Simulation summary

When F_i in monoclinic HfO2 (charge state -1) is calculated with HSE06, the distance from F to O (the 2nd nearest O) is 2.31 Å, the stretching force constant between F and O (the 2nd nearest O) is 5.9 eV/Å², the distance from F to O (the 3rd nearest O) is 2.33 Å, the stretching force constant between F and O (the 3rd nearest O) is 5.5 eV/Å², the distance from F to O (the 4th nearest O) is 2.42 Å and the stretching force constant between F and O (the 4th nearest O) is 4.5 eV/Å².